Calculated properties

DFT-r2SCAN predicts that BaInGe4N7 [P63mc] has a net magnetic moment of 0.00 μB per atom.
DFT-r2SCAN predicts that MgHfGe3O9 [P-1] has a net magnetic moment of 0.00 μB per atom.
r2SCAN+rVV10 gives LaAg8Te6 [R-3] a net magnetic moment of 0.00 μB per atom.
DFT-r2SCAN gives Pd2Ti [I4/mmm] a net magnetic moment of 0.00 μB per atom.
DFT-r2SCAN predicts that Cs4IrSi22 [P4_2/mmc] has a net magnetic moment of 0.00 μB per atom.
DFT-r2SCAN gives NiTi11O24 [Pmmm] a net magnetic moment of 0.00 μB per atom.
r2SCAN+rVV10 gives HfLiNO3RbSc [Pmma] a net magnetic moment of 0.00 μB per atom.
DFT-r2SCAN predicts that La8LuSc7SbAsSe12S8Br2 [P1] has a net magnetic moment of 0.00 μB per atom.
DFT-r2SCAN gives N3TiW2 [R32] a net magnetic moment of 0.00 μB per atom.
r2SCAN+rVV10 predicts that ordered Ga2Al2Ge0.25Si0.75Sb2Te [P222] has a net magnetic moment of 0.00 μB per atom.
r2SCAN+rVV10 predicts that BaHgSe2 [Cmc2_1] has a net magnetic moment of 0.00 μB per atom.
DFT-r2SCAN predicts that L12 Ir3Ti has a net magnetic moment of 0.00 μB per atom.
DFT-r2SCAN gives Al2LiNi [P6_3/mmc] a net magnetic moment of 0.00 μB per atom.
DFT-r2SCAN predicts that LiMnNiSn [F-43m] has a net magnetic moment of 1.02 μB per atom.
DFT-r2SCAN gives Sc4ZrN5 [Cmmm] a net magnetic moment of 0.00 μB per atom.
DFT-HSE06 gives CuMg4O5 [Pnnm] a net magnetic moment of 0.00 μB per atom.
DFT-HSE06 predicts that InO6TlW [P321] has a net magnetic moment of 0.00 μB per atom.
DFT-r2SCAN gives Ba3Cu2Ge2Li4S12Si [C2] a net magnetic moment of 0.00 μB per atom.
DFT-r2SCAN predicts that FeHfSi [P-62m] has a net magnetic moment of 0.00 μB per atom.
DFT-r2SCAN predicts that Sr2Pt2Al [Immm] has a net magnetic moment of 0.00 μB per atom.
DFT-r2SCAN gives Mo2N35W32 [Cmmm] a net magnetic moment of 0.00 μB per atom.
DFT-r2SCAN gives Th3Pd5-type Er3Si5 (remark: 4f moments left out) a net magnetic moment of 0.00 μB per atom.
r2SCAN+rVV10 predicts that CdNd5Te4 [I4/m] (remark: 4f moments left out) has a net magnetic moment of 0.00 μB per atom.
DFT-r2SCAN predicts that ordered LiBa0.5Ca0.5AlN2 [P2_1/c] has a net magnetic moment of 0.00 μB per atom.